DFT results

Formula	Space group	Functional	Result	measured
OsSeS	Pmn21	r2SCAN	high-frequency dielectric constant 16.76; wavenumber of the softest optical phonon 116 cm⁻¹; highest phonon frequency at Γ with the non-analytical term correction 433 cm⁻¹; maximum principal refractive index n_max 4.29; average transverse effective charge of osmium -5.10 e	-
stolzite (PbWO4)	-	r2SCAN	high-frequency dielectric constant 4.57; frequency of the lowest-lying optic mode at the zone centre 59 cm⁻¹; highest phonon frequency at Γ with the non-analytical term correction 918 cm⁻¹	electronic permittivity = 4.3 (single crystal, in the basal plane, 293 K, infrared reflectivity oscillator fit)
rhombohedral As2Te2S	No. 166	r2SCAN	high-frequency dielectric constant 28.20	-
rhombohedral AuScGeTe3	No. 160	r2SCAN	high-frequency dielectric constant 23.59	-
orthorhombic ordered Ga0.5Al0.5F3	No. 74	r2SCAN	high-frequency dielectric constant 1.77	-
orthorhombic Cu2BeF6	No. 62	PBEsol	high-frequency dielectric constant 4.00; frequency of the lowest-lying optic mode at the zone centre 57 cm⁻¹; highest phonon frequency at Γ with the non-analytical term correction 900 cm⁻¹; total bandwidth of hyperbolic dispersion 289 cm⁻¹; lowest IR-active phonon frequency 142 cm⁻¹	-
rhombohedral KLiPb2Te3	No. 160	r2SCAN	high-frequency dielectric constant 9.44; frequency of the lowest-lying optic mode at the zone centre 31 cm⁻¹; highest phonon frequency at Γ with the non-analytical term correction 348 cm⁻¹	-
NaHSO4·H2O	Cc	r2SCAN	high-frequency dielectric constant 2.14; frequency of the lowest-lying optic mode at the zone centre 60 cm⁻¹; highest phonon frequency at Γ with the non-analytical term correction 3634 cm⁻¹; average frequency of the IR-active modes 172 cm⁻¹	-
tetragonal RaB2C2	No. 140	r2SCAN	high-frequency dielectric constant 13.93; frequency of the lowest-lying optic mode at the zone centre 48 cm⁻¹; highest phonon frequency at Γ with the non-analytical term correction 1207 cm⁻¹	-
triclinic As2Te3O11	No. 2	r2SCAN	high-frequency dielectric constant 3.92	-
cubic ZnIn2S4	Fd-3m	r2SCAN	high-frequency dielectric constant 6.51	ZnIn2S4 (phase not stated): electronic permittivity = 6 (in the basal plane, 300 K, uniaxial (non-spinel) modification, infrared)
tetragonal TaO(PO4)	-	r2SCAN	high-frequency dielectric constant 3.72; frequency of the lowest-lying optic mode at the zone centre 45 cm⁻¹; highest phonon frequency at Γ with the non-analytical term correction 1238 cm⁻¹; average frequency of the IR-active modes 300 cm⁻¹	-